Formula  Symmetry  Case  Method  Remark  Result
(31-41) twin boundary of TiB2 with the AlB2 structure  -  -  PBEsol + Landauer transport  the same calculation in r2SCAN missed its lab check on pure metals' clean boundaries; its magnetic state is unsure  specific resistance of one spin channel alone (spin up) 7.50 fΩ m²; specific resistance of one spin channel alone (spin down) 7.50 fΩ m²
the reaction Al(Me-amd)* → Al* + Me-amd* on Al/Ir-terminated IrAl(110)  -  Me-amd: N,N'-dimethylacetamidinate  harmonic transition-state theory on RPBE//rev-vdW-DF2  the saddle has no imaginary mode on a rigid slab; DFT didn't follow the whole path  log10 of the forward rate constant in s⁻¹ (200 °C) -10.3; log10 of the forward rate constant in s⁻¹ (300 °C) -6.7; log10 of the forward rate constant in s⁻¹ (400 °C) -4.1; log10 of the backward rate constant in s⁻¹ (300 °C, per site at unit coverages) 10.3
the reaction N2H4* → 2 NH2* on Ru(0001)  -  -  r2SCAN+rVV10//rev-vdW-DF2  the same calculation in rev-vdW-DF2 missed its lab check  activation barrier from the adsorbed reactant 0.40 eV; energy of the transition state relative to the gas-phase reactant -1.51 eV
Si–Si bond cleavage in the silicon cluster model Si(SiH3)(OH)2-SiH3 by two HF molecules in aqueous solution  -  microsolvated by 3 additional H2O, c(preassociated etchant) = 1 mol/L, associative path  DLPNO-CCSD(T)/CBS//B3LYP-D4 plus ωB97M-V/SMD solvation  this method missed its lab check; the change with temperature is unreliable  log10 of the Eyring rate per bond in s⁻¹ (80 °C, 1 mol/L of preassociated etchant) -1.6
H/Si(110) at a coverage of one H on every top-layer Si atom  -  etch step (*Si)(*SiH)2SiH + HCl(g) → (*SiH)2SiHCl + *SiH (HCl breaking the Si-Si back bond), cell area 1.25 nm²  HSE06-D3(BJ)//r2SCAN+rVV10  not checked against measurements  adsorption energy before reaction (negative if bound) -0.17 eV; reaction energy (from the separated reactants to the product) -0.32 eV
CuAl  C2/m  Si on Cu's site, the 4i Cu site whose nearest neighbor is Al at 2.49 Å, cell with β = 125°  RPBE + defect scattering theory  not checked against measurements  residual resistivity in the dilute limit (averaged over directions) 7.84 μΩ cm per at.%
RuCpEt(CO)2 adsorbed on amorphous Si2N2O with 1.7 NH2, 3.4 OH and 3.4 NH per nm²  -  adsorbed as the whole molecule, 0.85 per square nanometre  r2SCAN+rVV10  one small patch, and a learned potential made the glass; the surface is metastable, as it has a lower form  deformation energy of the surface 0.08 eV; deformation energy of the adsorbate 0.02 eV; interaction energy of the deformed adsorbate and surface -0.94 eV; nonlocal dispersion term of the adsorption energy -0.49 eV
bare C54-TiSi2(001) substrate against an amorphous SiO2 substrate with 4.1 × 10¹⁴ OH/cm²  -  initial uptake of Mo(CO)6 with no inhibitor, at 10 Pa precursor  transition-state theory on r2SCAN+rVV10 (no better than guessing on published processes)  this method missed its lab check on sticking probabilities; first steps on ideal surfaces, not a film's selectivity; one patch of a glass that a learned potential made; the slab has a lower form; this approach missed its lab check on selectivity; uptake on TiSi2(001) may be too high  log10 of the uptake rate on TiSi2(001) over that on SiO2 (150 °C) 9.9; log10 of the uptake rate on TiSi2(001) over that on SiO2 (250 °C) 8.8; log10 of the uptake rate on TiSi2(001) over that on SiO2 (350 °C) 8.1
amorphous SiO2 with 4.1 OH/nm²  -  reaction O-[C3H9Si]* + SiH(NMe2)3 → O-SiH(NMe2)2* + [C3H9Si]NMe2 (SiH(NMe2)3 = tris(dimethylamino)silane) at a full inhibitor layer of (dimethylamino)trimethylsilane (bound by SiMe3(NMe2) + H* → SiC3H9* + C2H7N; 2.8 per nm²), surface cell area 1.45 nm²  r2SCAN+rVV10  one patch of a glass that a learned potential made; the slab has a lower form  reacting Si-N distance at the transition state (shorter of two) 1.91 Å; reacting Si-N distance at the transition state (longer of two) 1.96 Å; reacting Si-O distance at the transition state (shorter of two) 2.09 Å; reacting Si-O distance at the transition state (longer of two) 2.17 Å
bare anatase TiO2(101)  -  reaction MoO2Cl* → MoO2* + Cl* (further dissociation; following MoO2Cl2 → MoO2Cl* + Cl*; the grafted Mo is bonded to two O of the surface), 1.16 nm² cell  r2SCAN+rVV10  -  Mo-Cl distance at the transition state (a bond that the reaction breaks) 2.72 Å; lower bound on the transition state's imaginary frequency 120 cm-1
O_i at the (113) twin boundary in TiSi2 (C54)  -  2.79 solute atoms per nm², axes named a < b < c  r2SCAN + Landauer transport  this method missed its lab check on pure metals' clean boundaries; may not be converged  specific resistance added to the clean boundary's 0.55 fΩ m²; specific resistance 2.22 fΩ m²; mean electron reflection probability 57.1 %; Landauer conductance per area 0.2571 ×10¹⁵ S/m²
a C dangling bond (backed by three Si) with added H near the interface of SiO2 on the polar faces of 4H-SiC (model 3)  -  0.9 Å into the 4H-SiC from interface 2, the C face, (000-1), of 4H-SiC against SiO2  HISS  one site in one model; a lower structure may be missing; the same calculation in HSE06 missed its lab check  passivation reaction energy (negative if exothermic) exchanging atoms with H2 molecules (Fermi level at mid-gap of 4H-SiC) -2.16 eV
rutile MgF2  P42/mnm  interstitial Cl  HSE06  a lower state may be missing; the guest may have taken a host atom's site; a further charge may be stable; the carriers may be the host's own; a charge may not be stable; this method missed its lab check  highest stable charge 3 e
gas-phase oxidative addition Ir(EtCp) + CH4 → IrH(EtCp)(CH3)  -  -  transition-state theory with Eckart tunneling on ωB97M-V//ωB97X-D3(BJ)  this method missed its lab check on rates; needs a change of spin, so may be far slower; overstated, as the saddle lies below the reactants; may be far slower at low pressure; strong spin-orbit coupling is left out  log10 of the rate constant in cm³ molecule⁻¹ s⁻¹ (100 °C, singlet path, high-pressure limit) -9.3; log10 of the rate constant in cm³ molecule⁻¹ s⁻¹ (200 °C, singlet path, high-pressure limit) -9.3; log10 of the rate constant in cm³ molecule⁻¹ s⁻¹ (300 °C, singlet path, high-pressure limit) -9.7; log10 of the rate constant in cm³ molecule⁻¹ s⁻¹ (400 °C, singlet path, high-pressure limit) -10.2
gas-phase reaction In(OiPr)3 + H2S → In(OiPr)2(SH) + iPrOH  -  -  ωB97M-V//PBE0-D3(BJ)  not checked against measurements  reaction enthalpy at 298 K -53.8 kJ/mol; Gibbs energy of reaction at 298 K and 1 bar -67 kJ/mol; Gibbs energy of reaction at 500 K and 1 bar -77 kJ/mol; Gibbs energy of reaction at 700 K and 1 bar -89 kJ/mol
gaseous Cu(dmap)2  -  10 Pa in 100 Pa of N2, dmap: 1-dimethylamino-2-propoxide  unimolecular rate theory on ωB97M(2)//PBE0-D3(BJ)  the same calculation in ωB97M-V missed its lab check on main-group rates  log10 of the total one-step unimolecular decomposition rate in s⁻¹ (100 °C) -7.7; log10 of the total one-step unimolecular decomposition rate in s⁻¹ (200 °C) -3.2; log10 of the total one-step unimolecular decomposition rate in s⁻¹ (300 °C) -0.2; log10 of the total one-step unimolecular decomposition rate in s⁻¹ (400 °C) 1.9; temperature at which the total one-step unimolecular decomposition rate reaches 0.01 s⁻¹ 235 °C
wurtzite Al0.67Sc0.33N(0001) sandwiched between short-circuited B-terminated ZrB2(0001) electrodes  -  8 cation planes thick, ordered alloy with zigzag chains of the rarer cation, AlB2-type ZrB2 strained to fit the film, abrupt single-domain model, planes counted from the interface that the polarization points away from  r2SCAN+rVV10  not checked against measurements  out-of-plane polar cation-anion offset in cation plane 7 0.53 Å; out-of-plane polar cation-anion offset in cation plane 8 0.55 Å
an O vacancy near the interface of amorphous Al2O3 on amorphous InGa3Zn2O8  -  0.3 Å into the amorphous InGa3Zn2O8 from interface 1, at a site bonded to 1 Al + 1 Ga + 1 Zn, Fermi level at the VBM of amorphous InGa3Zn2O8, against O2 molecules  r²SCAN  one site in one model; not converged with the cell's size; not checked against measurements  formation energy (charge +1) 2.21 eV
Ge-alloyed polar Pca2₁ Hf0.5Zr0.5O2 with Ge on 6.25% of cation sites  -  (001) film biaxially strained by -2%, one Hf15Zr15Ge2O64 SQS, P reversal in 32 f.u., lowest path found, path unconstrained  PBEsol  not checked against measurements  switching barrier 19.8 meV per formula unit
bare TiN(100) surface  -  RuO4 adsorbed on a full inhibitor layer of CF3COOH (bound by CF3COOH → C2O2F3* + ½ H2; 5.6 per nm²), less one molecule per cell,, surface cell area 1.78 nm²  transition-state theory on r2SCAN+rVV10  not checked against measurements; with estimated vibrations  Arrhenius activation energy of molecular desorption (250 °C) 4.27 eV; log10 of the prefactor of molecular desorption in s⁻¹ (250 °C) 17.8; log10 of the rate constant of molecular desorption in s⁻¹ (150 °C) -33.1; log10 of the rate constant of molecular desorption in s⁻¹ (250 °C) -23.3; log10 of the rate constant of molecular desorption in s⁻¹ (350 °C) -16.8
reaction Al(CH3)3(g) + RuO4(g) → RuAl(s) + 3/2 C2H6(g) + 2 O2(g)  -  -  RPBE//rev-vdW-DF2  this method missed its lab check, putting depositions too far uphill  electronic reaction energy 1.33 eV; reaction free energy with each gas at 1 bar (200 °C) 0.73 eV; reaction free energy with each gas at 1 bar (300 °C) 0.58 eV; reaction free energy with each gas at 1 bar (400 °C) 0.44 eV
dicobalt hexacarbonyl tert-butylacetylene adsorbed on hydroxylated monoclinic ZrO2(-111), with 4.5 bridging OH per nm²  -  adsorbed as the whole molecule, 0.75 per square nanometre  r2SCAN+rVV10  not checked against measurements; at best metastable, as a reacted form is lower in r2SCAN+rVV10  adsorption energy (negative if bound) -1.22 eV
a-SiO2 with OH:Si = 1:6 (Si36O75H6 cell)  -  reaction Si-O + HCl → Si-Cl + H-O of one molecule with one Si-O bond, for one representative 1.59 Å Si–O bond, attacked Si coordinated by 4 O, leaving O by 2 Si, Si–O–Si angle 172°  PBE0-D3(BJ) on r2SCAN+rVV10 geometries  not checked against measurements; the glass is a bond-switching model  energy of the molecule beside the bond before it reacts (relative to the free gas and the empty glass) 0.19 eV
second transition state in the aqueous cleavage of the Si-N bond of Si(OH)3-NHSiF3 (a cluster model of silicon nitride) by water  -  3 further explicit waters, in pure water, associative path; at this point: Si-N breaks and H transfer  ωB97M-V/SMD//B3LYP-D4  -  Si-N Wiberg bond order (bond to the leaving group) 0.44; intrinsic atomic orbital charge on the central Si 1.85 e; intrinsic atomic orbital charge on the leaving N -1.12 e